Computed values

[DFT-PBE] CdTl2In2As4Se [R3m, #160]: energy of mixing from CdIn4As4Se and CdTl4As4Se in the R3m structure = 6.426 meV/atom